formula & space group & case & functional & remark & formation energy E$_f$ [eV] & measured \\
\hline
MgZn$_3$S$_3$Te & P3m1 & neutral vacant Te site (VTe), 32-atom cell, from the pure elements & DFT-LDA & doubtful: it includes the strain energy of another functional's geometry & 2.70 & - \\
bcc Nb & - & neutral monovacancy (VNb), 32-atom cell, from the pure elements & DFT (PBEsol) & - & 2.70 & Nb (Im-3m): vacancy formation energy = 2.6 eV (monovacancy formation enthalpy, positron annihilation) \\
Zr$_2$Ta$_5$C$_7$ & C2/m & neutral vacant C site (VC) (site 2 of 4), 28-atom cell, from the pure elements & r2SCAN meta-GGA & - & 0.80 & - \\
ordered Ga$_{0.6}$In$_{0.4}$Sb & R3m & neutral Ga antisite on the Sb site (GaSb) (site 1 of 5), 30-atom cell, from the pure elements & DFT (PBE) & doubtful: it includes the strain energy of another functional's geometry & 0.85 & - \\
ordered Sn$_{0.25}$Ge$_{0.125}$Si$_{0.625}$ & Cm & neutral vacant Sn site (VSn) (site 3 of 4), 48-atom cell, from the pure elements & DFT (PBEsol) & doubtful & 2.26 & - \\
In3P2Sb & I-4m2 & neutral Sb vacancy, 30-atom cell, from the pure elements & PBE+D3(BJ) & doubtful: it includes the strain energy of another functional's geometry & 0.89 & - \\
ordered Sc$_{0.5}$Al$_{0.5}$N & R3m & neutral Al self-interstitial (Al$_\text{i}$), 28-atom cell, from the pure elements & DFT (PBE) & doubtful: the cell isn't fully relaxed & 3.25 & - \\
PbFCl-type CaFBr & - & neutral O in an interstitial position (O$_\text{i}$), 24-atom cell, from the pure elements & r2SCAN meta-GGA & doubtful: it includes the strain energy of another functional's geometry & 0.83 & - \\
CrNbC$_2$ & R$\bar{3}$m & neutral O in an interstitial position (O$_\text{i}$), 28-atom cell, from the pure elements & DFT (PBEsol) & doubtful: it includes the strain energy of another functional's geometry & 2.38 & - \\
ordered YTe$_{0.5}$Se$_{0.5}$ & R$\bar{3}$m & neutral vacant Te site (VTe), 28-atom cell, from the pure elements & MACE-MPA-0 (machine-learned potential) & - & 3.42 & - \\
TaW$_3$S$_7$Se & P3m1 & neutral S antisite on the W site (SW) (site 1 of 3), 36-atom cell, from the pure elements & SevenNet-0 (machine-learned potential) & doubtful: it includes the strain energy of another functional's geometry & 4.84 & - \\
Sc$_3$InAlN$_5$ & R3m & neutral vacant Sc site (VSc) (site 3 of 3), 30-atom cell, from the pure elements & r2SCAN meta-GGA & doubtful: it includes the strain energy of another functional's geometry & 9.83 & - \\
Laves phase CsBi2 & Fd-3m & neutral Cs vacancy, 24-atom cell, Cs-rich & SevenNet-l3i5 (machine-learned potential) & - & 1.19 & - \\
Mg$_2$CdZnO$_4$ & P3m1 & neutral vacant Zn site (VZn), 32-atom cell, from the pure elements & DFT (PBE) & - & 5.49 & - \\
RuB$_2$ & Pmmn & neutral B self-interstitial (B$_\text{i}$), 24-atom cell, B-rich & DFT-LDA & doubtful: it includes the strain energy of another functional's geometry & 2.52 & - \\
TiSi$_3$O$_8$ & P2/m & neutral vacant Si site (VSi) (site 1 of 2), 48-atom cell, from the pure elements & SevenNet-l3i5 (machine-learned potential) & - & 13.53 & - \\